When InAsOF₅ (No. 12) is calculated with DFT-PBEsol, the mean distance between the arsenic site and the 6 closest atoms is 1.802 Å.

When LaYAl₂O₆ (No. 123) (at a pressure of 4.5 GPa) is calculated with MACE-MPA-0+D3(BJ) (machine-learned potential), the cell volume per atom is 10.2 Å³/atom.

When PdAuGe₂ (No. 31) is calculated with DFT-PBE, the cell volume per atom is 18.1 Å³/atom.

When hexagonal InGaO₃ ((0001) biaxial strain, ε = -2%) is calculated with rev-vdW-DF2, the calculated smallest direct gap is 1.904 eV. Experimentally, unstrained InGaO3 (β-Ga2O3 type, C2/m) has a band gap of 3.3 eV (approximate).